First-principles data

Within r2SCAN on r2SCAN+rVV10 geometries, an F atom (bonded to Si of the surface) of reacted HF (split into F (on Si) and H (on C)) on bare 4H-SiC(11-20) (areal coverage of 0.93 per square nanometer) (remark: other products may be lower) is found to have a ground-state Bader charge of F of -0.86 e, a Bader charge on core-ionised F, counting the hole's positive charge of -0.04 e and a core-hole-induced increase in the adsorbate's Bader electron count (overestimates CT) of 0.18.
AlH(CH3)2 on Al/Rh-terminated RhAl(110) with 11.9 preadsorbed F atoms/nm² (surface cell area 1.01 nm²) was studied in rev-vdW-DF2 (remark: the surface itself rearranges; an adsorbed state may be short-lived; it may split as it lands; the layer has a lower arrangement that the search missed; may include a further rebuilding of the surface), where its shortest interfacial Al–Rh bond, adsorbate Al to surface Rh equals 2.81 Å, its shortest Al(adsorbate)–Al(surface) bond length equals 2.94 Å, its shortest interfacial C–Rh bond, adsorbate C to surface Rh equals 2.27 Å, its shortest interfacial H–Rh bond, adsorbate H to surface Rh equals 1.63 Å, its longest Al–C bond in the adsorbed species equals 2.19 Å and its length of the Al–H bond in the adsorbed state equals 1.98 Å.
Within rev-vdW-DF2, gaseous ZnC8H17NO2, the monomer of Zn4(C7H14NO2)4(Me)4 (C7H14NO2 has SMILES CC(C)N(C(=O)[O-])C(C)C) (from the crystal with space group P41, 4 formula units per primitive cell) is found to have a total dipole moment of 2.32 D.
Within r2SCAN, cleavage on the (111) plane of NbC [Fm-3m] (cut between atomic planes 1.29 Å apart, with C outermost on one side and Nb on the other) (remark: not checked against measurements; r2SCAN probably overstates the clean faces' magnetism) is found to have a rigid W_sep (both faces together, unrelaxed) of 9.85 J/m^2, a σ_max of the rigid traction–separation curve of 65.5 GPa, a separation δ at maximum traction of 0.68 Å and an ideal work of separation per severed bond (no relaxation) of 1.78 eV.
Within r2SCAN on HSE06 geometries, a Nb–Ge defect pair (Nb_Zr–Ge_Zr) in monoclinic ZrO2 [P2_1/c, monoclinic] (charge -2, spin 1/2, about C1 symmetry, nucleus: O with 1 Nb at 2.15 Å and 3 Zr at 2.17 to 2.28 Å, 2.15 Å from the atom with the most spin) (remark: in a test radical the isotropic part was over 25% off the all-electron value) is found to have an isotropic ¹⁷O hyperfine constant A_iso of -1.24 MHz and an axial component of the ¹⁷O hyperfine tensor, (A∥ − A_iso)/2 of -3.13 MHz.
Within RPBE//r2SCAN+rVV10, the etch step (*Br)(*SbH)GaBr2 → the surface without it + GaBr3(g) (GaBr3 leaving; once the site has reacted with 3 HBr) on unpassivated GaSb(110) surface (1.58 nm² surface cell) (remark: not checked against measurements) is found to have a ΔE to the separated products of 0.34 eV.
Within PBE0-D3(BJ)//ωB97X-D3(BJ), the gas-phase ligand exchange SiF2(CH3)2 + Al(CH3)3 → SiF(CH3)3 + Al(CH3)2F (remark: not checked against measurements) is found to have a H(TS) − H(separated reactants) at 298 K on the singlet (S = 0) surface of 53.2 kJ mol⁻¹.
the bcc-Mo Σ17(530)[001] STGB (solute: Mg) (solute coverage 1.15 atoms/nm²) was studied in RPBE (remark: the same calculation in r2SCAN missed its lab check), where its segregation energy at the most stable site, relative to the most stable site in bulk Mo (negative = bound) equals -0.32 eV.
Within PW6B95-D3(BJ)//ωB97X-D3(BJ), the gas-phase abstraction SiH(N(CH3)2)3 + F → Si(N(CH3)2)3 + HF is found to have a molar reaction enthalpy ΔrH at T = 298 K of -171.6 kJ mol⁻¹.
Within LAK on r2SCAN geometries, I-doped ZnSe (F-43m, 6.9×10²⁰ cm⁻³, 3.12% of Se sites substituted) (neutral dopants arranged periodically, fixed undoped r2SCAN cell, without spin-orbit interaction) (remark: not checked against measurements) is found to have a rigid-band EF − E_CBM of the pure host at equal electron concentration of 1.073 eV and a N(EF) of the undoped host with rigid bands filled to the same electron concentration of 2.2e+21 per eV per cm³.
Within LAK ΔSCF on r2SCAN geometries, a Ti atom (bonded to 1 H at 1.81 Å, 1 C at 2.16 Å and 3 Al at 2.67 to 2.83 Å; bonded to the added H; in the electrode's outer plane) at H on O's site (1.6 Å into the monoclinic HfO2(001) from the electrode's outer plane) in a stack of monoclinic HfO2(001) sandwiched between Ti3AlC(001) electrodes (remark: atoms' shifts narrowly missed their lab check; one small model of the interface; the stack's own moments are left out) is found to have a Ti 2p core-level shift (CLS) referenced to the same atom in the defect-free cell of -0.21 eV.
a single Rh-for-Al substitution in the surface plane of Al3Sc(111) with mixed Al/Sc termination (Rh shifts off the site during geometry optimization) was studied in BEEF-vdW on rescaled rev-vdW-DF2 geometries (remark: the same calculation in rev-vdW-DF2 missed its lab check on pure metals), where its formation energy of substitutional Rh on the Al site (referenced to the elemental solids) equals -0.59 eV and its ΔE_seg (this site minus the equivalent site at 4.9 Å depth) equals 0.34 eV.
the gas-phase dissociative electron attachment e⁻ + Nb(vinyl)Cl4 → Nb(vinyl)Cl3⁻ + Cl was studied in CCSD(T)//ωB97X-D3(BJ) (remark: not checked against measurements; some of this molecule's thresholds have a large triples correction), where its thermochemical threshold at 0 K equals 0.90 eV.
Within r2SCAN+rVV10, perovskite-phase SrZrO3 with 1 aluminum and 1 tantalum co-substituted for zirconium in every 8 formula units (stress-free P-1 structure, most stable ordering found, pseudocubic frame with a ≤ b ≤ c) (remark: this method missed its lab check) is found to have a soft TO mode frequency for E ∥ a of 66 cm⁻¹, a b-axis soft-mode frequency of 66 cm⁻¹, a polar soft-mode frequency ωSM along c of 66 cm⁻¹, a soft-mode dielectric strength normalised to the sum over all polar phonons (E ∥ a) of 0.15, a fraction of the b-axis ionic permittivity due to the soft mode of 0.32 and a fractional soft-mode contribution to ε_ion along c of 0.24.
Within r2SCAN, an O atom (bonded to 1 In, 1 Ga and 2 Zn; 3.19 Å from the defect) at an O vacancy holding one H (charge -1; as H on metal; the missing O was bonded to 1 In and 3 Zn; nearest metals Zn at 2.0 Å, Zn at 2.2 Å, In at 2.2 Å, Zn at 2.4 Å and Zn at 3.2 Å) in amorphous InGaZnO_x (In/Ga/Zn molar ratio 2/1/3) (remark: such values missed their lab check; a learned potential made the glass; it may ionize in a larger cell; metals trap two of the electrons, and in HSE06 such forms are almost never as stable as charge +1) is found to have an oxygen-17 quadrupolar coupling C_Q of 4.48 MHz and a ηQ of 0.50.
Within G0W0@ωB97X-D3(BJ)//ωB97X-D3(BJ), gaseous GaCl2(hmds) (name: (bis(trimethylsilyl)amido)dichlorogallium) (remark: not checked against measurements) is found to have a binding energy of occupied level 26, counted from the highest, with levels of like energy grouped of 27.4 eV.
Within HSE06 ΔSCF on r2SCAN+rVV10 geometries, a surface F atom (bonded to Ti, and to Mo of the adsorbate; level with the adsorbate-free surface's top heavy atom) beside reacted MoO2Cl2 (turned into Cl2FMoO2 (with F from the slab, on F and Ti)) on fluorinated anatase TiO2(101) bearing F at 5.2 terminal and 5.2 bridging sites per nm² (areal coverage of 0.86 per square nanometer) (remark: its lab check passed, but had no case like this; other products may be lower) is found to have a F 1s core ionization energy (relative to the vacuum level of the surface with no adsorbate, calibrated using one experimental peak) of 691.52 eV.
A Ga atom (bonded to 5 O at 1.86 to 1.97 Å) in non-crystalline Ga2O3 (sample 7, generated by quenching, no defect introduced) was studied in r2SCAN with semicore states (remark: such values missed their lab check; a learned potential made the glass), where its C_Q(⁷¹Ga) equals 16.4 MHz.
Within HSE06 on r2SCAN+rVV10 geometries, polar orthorhombic (Pca21) HfO2 with La on 12.5% of the cation sites and compensating vacancies on 3.12% of the O sites, with the dopants filling adjacent cation planes in turn, normal to the polar phase's b axis (stress-free, Hf28La4O62 cell, lowest unconstrained path found for polarization reversal in 32 formula units) (remark: not checked against measurements) is found to have a polarization reversal barrier of 54.9 meV per formula unit.
the gas-phase dissociation SbMe2(NEtMe) → SbMe2 + NEtMe was studied in CCSD(T)//ωB97X-D3(BJ) (remark: not checked against measurements), where its dissociation energy at 0 K equals 2.28 eV.
Within transition-state theory with Eckart tunneling on PBE0-D3(BJ)//ωB97X-D3(BJ), the homogeneous gas reaction Nb(CH3)3Cl2 + SiCl2 → Nb(SiCl2CH3)(CH3)2Cl2 (bond insertion) (remark: the same calculation in ωB97M-V missed its lab check on rates; a lower saddle may exist; may be far slower at low pressure) is found to have a decadic logarithm of the reaction rate constant in cm³ per molecule per second at 100 °C in the high-pressure limit of -16.4, a decadic logarithm of the reaction rate constant in cm³ per molecule per second at 200 °C in the high-pressure limit of -16.0, a decadic logarithm of the reaction rate constant in cm³ per molecule per second at 300 °C in the high-pressure limit of -15.8 and a decadic logarithm of the reaction rate constant in cm³ per molecule per second at 400 °C in the high-pressure limit of -15.6.
an O vacancy near the interface between amorphous Al2O3 and monolayer MoS2, Al2O3 on top (at a depth of 5.3 Å in amorphous Al2O3 from interface 2, 3-fold coordinated by Al) was studied in HSE06+D3(BJ) (remark: one site in one model; one charge is only metastable; a nearby site is lower; a lower state of another sort isn't counted; not converged with the cell's size; a lower structure may be missing; this method missed its lab check; includes rebonding), where its Franck–Condon level for the +1 → +2 charge change, measured up from the VBM of monolayer MoS2 equals 0.55 eV, its Franck-Condon shift in the final state of the +1 → +2 charge transition equals 2.87 eV and its ΔQ between the relaxed geometries of charge states +2 and +1 equals 6.3 amu^½ Å.
the AlH(CH3)2 adsorbate on a NiAl(110) slab with Al/Ni termination and 2.4 preadsorbed C5H5 per nm² (surface cell area 1.64 nm²) was studied in rev-vdW-DF2 (remark: the layer rearranges into a higher form than its reference, and a lower one may exist; the search may have missed a lower arrangement of the layer), where its net charge of the adsorbed species by Bader analysis equals 0.10 e, its work function change upon adsorption, ΔΦ equals 0.20 eV and its highest harmonic wavenumber of the adsorbate equals 2993 cm⁻¹.
Brittle cleavage on a (110) plane containing an interstitial hydrogen layer in cubic Fe [Im-3m, cubic] (H areal density 4.55 nm⁻², i.e. 1 per 4 in-plane primitive cells, uncharged cell, interlayer spacing 1.97 Å at the cut) was studied in PBEsol, where its largest site magnetic moment with the two halves pulled rigidly apart by 0.25 Å equals 2.37 μ_B, its largest site magnetic moment with the two halves pulled rigidly apart by 0.45 Å equals 2.43 μ_B, its largest site magnetic moment with the two halves pulled rigidly apart by 0.53 Å equals 2.45 μ_B, its largest site magnetic moment with the two halves pulled rigidly apart by 0.65 Å equals 2.47 μ_B, its largest site magnetic moment with the two halves pulled rigidly apart by 0.9 Å equals 2.51 μ_B and its largest site magnetic moment with the two halves pulled rigidly apart by 1.4 Å equals 2.54 μ_B.